compound  space group  system  theory  remark  result
4H-SiC  -  Sc_Si-V_C, on a hexagonal C lattice site and a quasi-cubic Si lattice site, total spin moment 0 μB in the +1 charge state and 1 μB in the 0 charge state  HSE06 + one-dimensional multiphonon theory  other routes probably dominate; such values missed their lab check badly, and real capture can be far faster  hole capture cross-section σ_p at 300 K via direct multiphonon emission, defect charge q = 0 before capture 3.3e-20 cm²; hole capture cross-section σ_p at 150 K via direct multiphonon emission, defect charge q = 0 before capture 1.5e-20 cm²; hole capture cross-section σ_p at 450 K via direct multiphonon emission, defect charge q = 0 before capture 9.2e-20 cm²; nonradiative hole capture coefficient at 300 K, direct multiphonon emission, for a centre initially in charge state 0 3e-13 cm³/s; apparent activation energy E_σ for hole capture at charge 0, from the cross-section near 300 K 0.05 eV
diamond cubic Si  -  Bi_Si-C_Si, μ_tot(q = 0) = 1 μB, μ_tot(q = -1) = 0 μB  HSE06 + one-dimensional multiphonon theory  such values missed their lab check badly, and real capture can be far faster  direct multiphonon-emission cross section for conduction-band electron capture at 300 K, q = 0 4.1e-14 cm²; direct multiphonon-emission cross section for conduction-band electron capture at 150 K, q = 0 7.3e-14 cm²; direct multiphonon-emission cross section for conduction-band electron capture at 450 K, q = 0 2.8e-14 cm²; direct multiphonon electron capture coefficient at 300 K for the defect in charge state 0 8.5e-07 cm³/s; thermal activation energy of σ_n near 300 K, electron capture at q = 0 -0.02 eV
wurtzite GaN  P6_3mc  Li_Ga-Be_i, μ_tot(q = +1) = 1 μB, μ_tot(q = 0) = 0 μB  DD-r²SCAN + one-dimensional multiphonon theory with HSE06 coupling  it has rearranged away from the named sites; the same atoms are lower as another defect; from an extrapolated curve; near or past the s-wave limit, so it only shows fast capture; such values missed their lab check badly, and real capture can be far faster  hole capture cross-section σ_p at 300 K via direct multiphonon emission, defect charge q = 0 before capture 6.5e-14 cm²
monoclinic InGaZnO4  P2/m  Sn_Ga-Zn_Ga, ordered cations, spin moment of 1 μB in the +1 charge state and 0 μB in the 0 charge state  HISS + one-dimensional multiphonon theory with HSE06 coupling  from an extrapolated curve; near or past the s-wave limit, so it only shows fast capture; such values missed their lab check badly, and real capture can be far faster  hole capture cross-section σ_p at 300 K via direct multiphonon emission, defect charge q = 0 before capture 1.1e-14 cm²
α-Al2O3  R-3c  As_O, total magnetic moment 0 μB for q = +3 and 1 μB for q = +2, metastable configuration at q = +2  HISS + one-dimensional multiphonon theory with HSE06 coupling  it has rearranged away from the named sites; one charge is never the lowest (negative U); from an extrapolated curve; other routes probably dominate; depends on where the coupling is taken; such values missed their lab check badly, and real capture can be far faster  direct multiphonon-emission cross section for conduction-band electron capture at 300 K, q = +3 2.9e-21 cm²
zinc-blende GaAs  F-43m  Ga on As's site next to a vacancy of As, net spin 0 μB at charge +1 and 1 μB at charge 0, in a metastable form at charge 0  r²SCAN + one-dimensional multiphonon theory with HSE06 coupling  from an extrapolated curve; other routes probably dominate; such values missed their lab check badly, and real capture can be far faster  direct multiphonon-emission cross section for conduction-band electron capture at 300 K, q = +1 5.9e-15 cm²